Y2Hf2O7 pyrochlore, -3% biaxial strain in the (001) plane | GGA-PBEsol | density: 7.983 g/cm³ | mean distance to the nearest neighbour: 2.086 Å | shortest distance from Y to its first shell of neighbours: 2.220 Å | longest distance from Y to its first shell of neighbours: 2.443 Å | strain normal to the (001) plane: 2.089 %
CdZnO2 (P-4m2), -2.4% biaxial strain in the (001) plane | PET-MAD-S 1.6 (machine-learned potential) | volume: 13.7 Å³ per atom
Sb4Se3Te3, freestanding sheet | HSE06@PBE | calculated band gap: 1.04 eV
trigonal InAlN2 (P3m1) | GGA-PBEsol | volume: 12.9 Å³ per atom
Hf2NbVO8 (Cmm2) | MACE-MPA-0 (machine-learned potential) | lowest optical phonon at the zone centre (negative if imaginary): 69.65 cm⁻¹
SnGeSi14 (P-42m), +3% uniaxial strain along [001] | GGA-PBEsol | energy relative to the unstrained cell: 6.619 meV/atom | uniaxial stress, positive in tension: 3.469 GPa
tetragonal Hg4SnSe5 (I4/mmm) | WC | density of states within about 0.2 eV of the Fermi level: 0.270 states/eV per atom
rhombohedral GaAlO3 (R-3c) | GGA-PBE (remark: without LO-TO splitting) | highest zone-center phonon: 689 cm⁻¹